HSE06 ΔSCF on r2SCAN+rVV10 geometries run on OH-terminated α-cristobalite SiO2(101) bearing 4.9 single Si–OH groups per square nanometer, Cl atom (in Cl3HOTa; bonded to Ta; Cl-Ta 2.26 Å) of the adsorbed product of the step O-TaCl4* + H2O → O-TaCl3(OH)* + HCl (earlier: TaCl5 binds at O-H and loses Cl as HCl), coverage 0.61 per nm² (remark: not checked against measurements; the product may have lower forms) finished: Cl 2p3/2 BE shift (ref. average of the inequivalent Ta-bonded Cl atoms in TaCl5 gas) = -0.44 eV